Simulation summary

Q: What does r2SCAN molecular dynamics give for the recoil ejection of HfCl from the surface of surface-chlorinated monoclinic HfO2(-111), Cl coverage 2.3 terminal + 6.9 bridging per nm² (kick along the outward normal to the group HfCl as a whole, which has 5 Hf-O and 1 Hf-Cl bonds to the surface and whose Hf lies 2.30 Å below the highest atom, 1.31 nm² cell at 0 K, one trajectory after a recoil of 22.82 eV, the departing fragment being the kicked atoms with any ligands that hung on them, less any that have broken away)?
A: The rise of the departing fragment at a time of 13.02 fs is 0.58 Å, the rise of the departing fragment at a time of 23.43 fs is 1.03 Å, the rise of the departing fragment at a time of 36.77 fs is 1.56 Å, the rise of the departing fragment at a time of 51.66 fs is 2.08 Å, the rise of the departing fragment at a time of 67.17 fs is 2.56 Å and the rise of the departing fragment at a time of 85.72 fs is 3.03 Å.

Task: estimate the r2SCAN molecular dynamics result for the recoil ejection of Br from the surface of clean Al(110) surface after addition of 2.2 Br/nm² (kick along the outward normal to the Br atom, which has 1 Br-Al bond to the surface and is outermost, 0.90 nm² cell at 0 K, one trajectory after a recoil of 3.346 eV, the departing fragment being the kicked atoms with any ligands that hung on them, less any that have broken away).
Answer: rise of the departing fragment at a time of 21.57 fs 0.58 Å, rise of the departing fragment at a time of 40.65 fs 1.01 Å, rise of the departing fragment at a time of 71.81 fs 1.53 Å, rise of the departing fragment at a time of 124.84 fs 2.03 Å, rise of the departing fragment at a time of 156 fs 2.52 Å and rise of the departing fragment at a time of 239.95 fs 3.02 Å